DFT results

W (space group Im-3m), in tension along [110], other stresses relaxed; r2SCAN meta-GGA; distance between the W-W neighbours that the load stretches most (at 0% tensile strain): 2.743 Å; distance between the W-W neighbours that the load stretches most (at 1% tensile strain): 2.759 Å; distance between the W-W neighbours that the load stretches most (at 2.5% tensile strain): 2.784 Å; distance between the W-W neighbours that the load stretches most (at 5% tensile strain): 2.826 Å; distance between the W-W neighbours that the load stretches most (at 7.5% tensile strain): 2.869 Å; distance between the W-W neighbours that the load stretches most (at 10% tensile strain): 2.912 Å